First-principles data

hybrid DFT (HSE06) run on α-quartz GeO2 in P3_121, #152, Pd atom occupying a Ge lattice site finished: zero-phonon line (ZPL) for hole capture at q = -1 = 2.93 eV, Franck–Condon shift for hole capture at charge -1 = 1.02 eV, average phonon energy for hole capture in charge state -1 = 64 meV, classical energy barrier for hole capture by multiphonon emission at charge -1 = 0.89 eV, emission peak energy for radiative hole capture in charge state -1 = 1.91 eV, luminescence band width at 300 K for capture of a hole by the defect with charge -1 = 0.65 eV
rev-vdW-DF2 run on the reaction Ru(CH2CHCH2)2(cod)* → Ru(CH2CHCH2)(cod)* + CH2CHCH2* on Ru(0001) precovered with 1.9 CH2CHCH2 per nm², 1.59 nm² cell, cod: 1,5-cyclooctadiene (remark: this method missed its lab check on clean surfaces' barriers; the path may rise further; a lower path may have been missed; any barrier to entering the layer is left out; only an estimate, as no saddle converged) finished: ETS − E(gas-phase reactant) = -0.91 eV
r2SCAN+rVV10 run on hydroxyl-covered wurtzite-type ZnO(0001) with 5.6 bridged OH groups per nm², band of the bend of OH bonded to three Zn (the lower in wavenumber of 2 such; one mode per cell) at the reacting site before the step O-H* + HfCl4 → O-HfCl3* + HCl, 1.1 nm² surface cell (remark: such values missed their lab check in r2SCAN+rVV10; the slab has an unscreened polarization field; less sure, as it couples to atoms that were held) finished: harmonic wavenumber = 437 cm⁻¹, harmonic wavenumber with deuterium substituted for hydrogen = 345 cm⁻¹
r2SCAN+rVV10 run on Ni(111) with 1.2 I per nm² on its terrace, etch step *Ni + *I → NiI(g) (the Ni is an adatom, and takes I from the terrace), 0.83 nm² cell finished: r(Ni-I) at the TS, bond formed = 3.54 Å, r‡(Ni-I), shorter of two cleaved bonds = 2.59 Å, r‡(Ni-I), longer of two cleaved bonds = 2.59 Å, lower limit of the imaginary vibrational frequency at the transition state = 53 cm⁻¹
harmonic transition-state theory on r2SCAN+rVV10//rev-vdW-DF2 run on reaction Al(N(CH3)2)3* + Ni(tmeda)Cl2* → Al(N(CH3)2)3Cl* + Ni(tmeda)Cl* on Al-terminated Ni2Al3(10-11), tmeda: tetramethylethylenediamine (remark: the same calculation in rev-vdW-DF2 missed its lab check on barriers; only an estimate, as no saddle converged) finished: log10 of the forward rate constant in s⁻¹ at 200 °C, per site at unit coverages = -37.4, log10 of the forward rate constant in s⁻¹ at 300 °C, per site at unit coverages = -28.9, log10 of the forward rate constant in s⁻¹ at 400 °C, per site at unit coverages = -23.0, log10 kb (s⁻¹ per site, unit coverages) at 300 °C = -29.2
r2SCAN+rVV10 run on CH4 adsorbed on hydroxylated monoclinic ZrO2(001) with 7.5 × 10¹⁴ bridging OH per cm², associative (non-dissociative) adsorption at 0.93 nm⁻² (remark: not checked against measurements) finished: Ead (negative values indicate attraction to the surface) = -0.23 eV
r2SCAN+rVV10 run on single Mg atom on unsupported 1H-phase MoSe2 monolayer with one substitutional O at an upper-face Se site, at the first-order saddle point of the penetration path finished: out-of-plane position relative to the sheet centre plane = -1.51 Å, Bader effective charge of Mg, positive for electron loss = 1.64 e, μ_Mg (Hirshfeld) = 0.03 μB, total spin moment of the cell = 0.0 μB, minimum Mg–O separation = 2.06 Å, minimum Mg–Se separation = 2.32 Å
ωB97M-V//ωB97X-D3(BJ) run on gas-phase InCl3···SiH2I2 adduct formed prior to ligand exchange to InCl2I and SiH2ClI, spin singlet (remark: not checked against measurements) finished: enthalpy relative to the separated reactants at 298 K = -45.3 kJ/mol
DFT (r2SCAN) run on amorphous Ga-Zn-O with Ga:Zn = 5:1, O atom (bonded to 3 Ga and 1 Zn; 3.02 Å from the defect) at interstitial H (charge -1; as a hydroxyl; nearest metals Ga at 2.4 Å, Zn at 2.5 Å, Zn at 2.5 Å, Ga at 2.6 Å and Ga at 2.7 Å) (remark: such values missed their lab check; a learned potential made the glass; metals trap two of the electrons; includes a lasting rearrangement of the glass) finished: electric quadrupole coupling constant C_Q of the O-17 nucleus = -3.09 MHz, electric field gradient asymmetry parameter = 0.46
ωB97M-V/SMD//B3LYP-D4 run on aqueous cleavage of the Si-O bond of SiF-O at a corner of the prism Si6O9, on the edge between its two triangles, whose other corners bear H (a cluster model of SiO2) by HF2⁻, associative pathway, 3 additional explicit waters, etchant concentration 1 mol/L (remark: this method missed its lab check; the change with temperature is unreliable) finished: ΔG‡ at 80 °C (maximum rise in G from the reactants or any prior minimum) = 45.6 kJ/mol, lg(k/s⁻¹) per bond from Eyring theory at 80 °C and c(etchant) = 1 mol/L = 6.1
HSE06 on r2SCAN geometries run on am-InGaZnO4, O atom (bonded to 2 In and 1 Ga; 3.38 Å from the defect) at an O vacancy with one H 2.6 Å away (charge -1; as H on metal; the missing O was bonded to 1 In, 1 Ga and 1 Zn; the metals nearest to the vacant site are In at 1.5 Å, Ga at 1.6 Å, Ga at 2.6 Å, Ga at 3.5 Å and Ga at 3.6 Å) (remark: such values missed their lab check; a learned potential made the glass; the structure isn't a minimum in HSE06; metals trap two of the electrons, and in HSE06 such forms are almost never as stable as charge +1) finished: electric quadrupole coupling constant C_Q of the O-17 nucleus = 5.09 MHz
DFT (r2SCAN) run on Cl_O in amorphous In-Ga-Zn-O (In:Ga:Zn = 1:1:2), O site originally coordinated by two Zn (1.94, 2.00 Å), In (2.12 Å) and Ga (2.14 Å), EF at the CBM, referenced to ½Cl2 and ½O2 (remark: a learned potential made the glass; not checked against measurements; one site in one model; includes a lasting rearrangement of the glass) finished: formation energy at charge +1 = 1.13 eV
r2SCAN with semicore states run on a-In–Ga–Zn–O with cation ratio In:Ga:Zn = 1:3:2, In atom (bonded to 6 O at 2.13 to 2.25 Å), quenched structure 6, no defects (remark: such values missed their lab check, which had only other elements; a learned potential made the glass) finished: ¹¹⁵In quadrupolar coupling constant C_Q = 162 MHz
PBEsol ΔSCF on r2SCAN+rVV10 geometries run on hydroxylated α-Al2O3(0001) surface with 15.3 bridging OH groups per nm², Al atom (in AlBr2; bonded to 2 Br, and to 3 O of the surface) of the adsorbed product of the step O-H* + AlBr3 → O-AlBr2* + HBr, adsorbed at an areal density of 0.73/nm² (remark: its lab check passed, but had no case like this; its calibration, in a metal, may not carry over; the product may have lower forms) finished: Al 2p3/2 binding energy (referenced to the vacuum level of the adsorbate-free surface, calibrated to one measured line) = 78.40 eV
r2SCAN+rVV10 on rescaled PBEsol geometries run on Rh in Fm-3m, adsorbed atomic H on the (111) surface, unreconstructed, with the B step (close-packed, with a triangular microfacet), on the vicinal (332) surface with terraces 12.3 Å wide, one H per 8.0 Å of step, with H at the step, in an fcc hollow, bonded to 2 Rh of the step's edge and 1 Rh of the terrace (remark: not checked against measurements; run without spin, though the metal is nearly magnetic) finished: ΔE vs. lowest-energy terrace site = -0.03 eV
HSE06 on r2SCAN geometries run on amorphous In-Ga-O with In:Ga = 3:1, In atom (bonded to 6 O; 3.83 Å from the defect) at an O vacancy (charge +2; the missing O was bonded to 4 In; nearest metals In at 2.1 Å, In at 2.2 Å, In at 2.4 Å, In at 2.6 Å and In at 3.5 Å) (remark: such values missed their lab check, which had only other elements; a learned potential made the glass; the structure isn't a minimum in HSE06) finished: ¹¹⁵In quadrupolar coupling constant C_Q = 315 MHz